r2SCAN+U gives tetragonal magnesium nickel oxide MgNiO2 in I41/amd (at 600 K) a cubic force at classical thermal amplitudes (% of harmonic) of 21, a 4ph percentage of the scattering rate of heat-carrying modes of 12 and a percentage of lattice thermal conductivity from wave-like tunnelling of 4.
r2SCAN+U gives monoclinic manganese scandium chromium oxide MnSc2CrO6 in P21/c (at 300 K) a cubic force at classical thermal amplitudes (% of harmonic) of 14, a 4ph percentage of the scattering rate of heat-carrying modes of 8 and a percentage of lattice thermal conductivity from wave-like tunnelling of 9.
r2SCAN+rVV10 gives monoclinic Se5Te in C2 (at 600 K) a cubic force at classical thermal amplitudes (% of harmonic) of 28, a 4ph percentage of the scattering rate of heat-carrying modes of 16 and a percentage of lattice thermal conductivity from wave-like tunnelling of 17.
r2SCAN+U gives Ni2SiO4 in Pnma (at 600 K) a cubic force at classical thermal amplitudes (% of harmonic) of 19, a 4ph percentage of the scattering rate of heat-carrying modes of 7 and a percentage of lattice thermal conductivity from wave-like tunnelling of 10.
r2SCAN+rVV10 gives tetragonal indium aluminum antimonide In3AlSb4 in I-42m (at 600 K) a cubic force at classical thermal amplitudes (% of harmonic) of 26, a 4ph percentage of the scattering rate of heat-carrying modes of 30 and a percentage of lattice thermal conductivity from wave-like tunnelling of 2.
r2SCAN+rVV10 gives AlPSe3S in P1 (at 300 K) a cubic force at classical thermal amplitudes (% of harmonic) of 16, a 4ph percentage of the scattering rate of heat-carrying modes of 10 and a percentage of lattice thermal conductivity from wave-like tunnelling of 1.
r²SCAN gives orthorhombic TiCu2 intermetallic in Cmcm (at 600 K) a cubic force at classical thermal amplitudes (% of harmonic) of 22, a 4ph percentage of the scattering rate of heat-carrying modes of 18 and a percentage of lattice thermal conductivity from wave-like tunnelling of 8.
r2SCAN+rVV10 predicts that Al2SbP in I-42d (at 600 K) has a cubic force at classical thermal amplitudes (% of harmonic) of 23, a 4ph percentage of the scattering rate of heat-carrying modes of 14 and a percentage of lattice thermal conductivity from wave-like tunnelling of 1.